{"compound": "bimolecular gas-phase insertion step SiF2 + NiCl2 → Ni(SiClF2)Cl", "method": "PW6B95-D3(BJ)//ωB97X-D3(BJ)", "remark": "the same calculation in ωB97M-V missed its lab check on activation energies", "ΔHTS (T = 298 K, triplet, step 2/2, rel. to separated reactants) [kJ/mol]": -97.6}
{"compound": "gas-phase oxidative addition Rh(MeCp) + PH3 → RhH(MeCp)(PH2)", "method": "PW6B95-D3(BJ)//ωB97X-D3(BJ)", "remark": "the same calculation in ωB97M-V missed its lab check on activation energies", "ΔHTS (T = 298 K, triplet, step 2/2, rel. to separated reactants) [kJ/mol]": -114.7}
{"compound": "the gas-phase ligand exchange Ru(acac)2(CO)2 + BH3 → RuH(acac)(CO)2 + BH2OC(CH3)(CHC(CH3)(O))", "system": "acac: acetylacetonate", "method": "PW6B95-D3(BJ)//ωB97X-D3(BJ)", "remark": "not checked against measurements", "singlet TS enthalpy at 298 K with respect to the isolated reactants (step 2 of 2) [kJ/mol]": -57.4}
{"compound": "the gas-phase ligand exchange Cu(acac)2 + SiH2I2 → Cu(acac)I + SiH2IOC(CH3)(CHC(CH3)(O))", "system": "acac: acetylacetonate", "method": "r2SCAN-D4//ωB97X-D3(BJ)", "remark": "not checked against measurements; part of the path wasn't followed, so the barrier may be higher", "transition-state enthalpy at 298 K (relative to the separated reactants, doublet path) [kJ/mol]": 34.6}
{"compound": "ligand-exchange pathway from RhCl3 + SiH2Cl2 to RhHCl2 + SiHCl3 in the gas phase", "method": "r2SCAN-D4//ωB97X-D3(BJ)", "remark": "not checked against measurements; DFT didn't confirm the whole path; a ground state's spin is unsure; part of the path wasn't followed, so the barrier may be higher", "ΔH‡(298 K) for the triplet path, referenced to separated reactants [kJ/mol]": -59.0}
{"compound": "gas-phase protolysis Ru(CH3)Cp(CO)2 + HBr → RuCpBr(CO)2 + CH4", "method": "ωB97M-V//ωB97X-D3(BJ)", "remark": "this method missed its lab check on activation energies", "singlet TS enthalpy at 298 K with respect to the isolated reactants (step 2 of 2) [kJ/mol]": 44.5}
{"compound": "gas-phase ligand metathesis Co(acac)2 + SiCl4 → Co(acac)Cl + SiCl3OC(CH3)(CHC(CH3)(O))", "system": "acac: acetylacetonate", "method": "ωB97M-V//ωB97X-D3(BJ)", "remark": "not checked against measurements", "H(TS) − H(separated reactants) at 298 K, quartet path, step 2 of 2 [kJ/mol]": -7.5}
{"compound": "gas-phase reaction Ta(OH)2Br3 + H2O → Ta(OH)3Br2 + HBr", "method": "PBE0-D3(BJ)//ωB97X-D3(BJ)", "remark": "the same calculation in ωB97M-V missed its lab check on activation energies; a lower saddle may exist", "singlet TS enthalpy at 298 K with respect to the isolated reactants (step 2 of 2) [kJ/mol]": -16.3}
{"compound": "gas-phase reaction GeCl(NH2)3 + NH3 → Ge(NH2)4 + HCl", "method": "ωB97M-V//ωB97X-D3(BJ)", "remark": "this method missed its lab check on activation energies", "singlet TS enthalpy at 298 K with respect to the isolated reactants (step 1 of 2) [kJ/mol]": 18.6}
{"compound": "gas-phase ligand exchange Ti(CH3)CpCl2 + Al(CH3)3 → Ti(CH3)2CpCl + Al(CH3)2Cl", "method": "PBE0-D3(BJ)//ωB97X-D3(BJ)", "remark": "not checked against measurements", "singlet TS enthalpy at 298 K with respect to the isolated reactants (step 2 of 2) [kJ/mol]": -1.1}
{"compound": "gas-phase oxygen atom transfer (OAT) reaction of Ir(CH2CHCH2)(CO)2 with N2O forming IrO(CH2CHCH2)(CO)2 and N2", "method": "r2SCAN-D4//ωB97X-D3(BJ)", "remark": "the same calculation in ωB97M-V missed its lab check on activation energies; a far lower saddle may exist", "singlet TS enthalpy at 298 K with respect to the isolated reactants (step 2 of 2) [kJ/mol]": 167.4}
{"compound": "the gas-phase addition MoOCl3 + BCl3 → Mo(BCl2O)Cl4", "method": "CCSD(T)//ωB97X-D3(BJ)", "remark": "not checked against measurements; its basis overbinds saddles with such heavy atoms, so the barrier is probably too low", "H(TS) − H(separated reactants) at 298 K, doublet path, step 2 of 2 [kJ/mol]": -4.9}